1. CdIr2Ga2 [P4/mbm], cell parameters taken from MgIr2Ga2: r2SCAN average nearest-neighbor distance 2.594 angstrom, average of the 14 shortest interatomic distances from the Cd site 2.974 angstrom
2. BaSr2Ti3O9 [P-3m1], +2.4% biaxial strain parallel to (0001), zero out-of-plane strain: r2SCAN average nearest-neighbor distance 2.160 angstrom, shortest Ba–neighbor distance in the first coordination shell 2.836 angstrom, longest Ba–neighbour distance in the first coordination sphere 2.855 angstrom
3. Y2GaAl4Si [Amm2], +1.5% biaxial strain parallel to (001), zero out-of-plane strain: r2SCAN average nearest-neighbor distance 2.759 angstrom, shortest Al–neighbor distance in the first coordination shell 2.600 angstrom, longest Al–neighbour distance in the first coordination sphere 3.491 angstrom
4. Hf2Te [Cmcm], cell parameters taken from Ti2Te: PBEsol average nearest-neighbor distance 2.817 angstrom, average of the 10 shortest interatomic distances from the Hf site 2.879 angstrom
5. Hf2InSi2 [Immm], on the lattice of Hf2AlSi2: r2SCAN average nearest-neighbor distance 2.504 angstrom, average of the 4 shortest interatomic distances from the In site 2.534 angstrom
6. Y3ZnGa2 [I4/mmm], +3% biaxial strain parallel to (001), zero out-of-plane strain: r2SCAN average nearest-neighbor distance 3.130 angstrom, shortest Y–neighbor distance in the first coordination shell 3.121 angstrom, longest Y–neighbour distance in the first coordination sphere 3.170 angstrom
7. ordered GaAs0.5Sb0.5 [P3m1], cell parameters taken from Ga2PSb: PBEsol average nearest-neighbor distance 2.467 angstrom, average of the 4 shortest interatomic distances from the As site 2.453 angstrom
8. MnPtNi2 [P4/mmm], on the lattice of MnPtPd2: PBEsol average nearest-neighbor distance 2.721 angstrom, average of the 12 shortest interatomic distances from the Ni site 2.725 angstrom
9. BaPb2Te3 [P-3m1], +1% biaxial strain parallel to (0001), zero out-of-plane strain: HSE06 average nearest-neighbor distance 3.340 angstrom, shortest Pb–neighbor distance in the first coordination shell 3.311 angstrom, longest Pb–neighbour distance in the first coordination sphere 3.312 angstrom
10. Ti3Ni3GeSi2 [Imm2], cell parameters taken from Ti3Pt3GeSi2: r2SCAN average nearest-neighbor distance 2.512 angstrom, average of the 8 shortest interatomic distances from the Ni site 2.554 angstrom
11. In3PtAu2 [P4/mmm], cell parameters taken from Mg3PtAu2: PBEsol average nearest-neighbor distance 2.773 angstrom, average of the 14 shortest interatomic distances from the In site 2.969 angstrom
12. Ti7P3 [P63mc], cell parameters taken from Sc7P3: r2SCAN average nearest-neighbor distance 2.662 angstrom, d_avg (Ti site to first-shell neighbours) 2.693 angstrom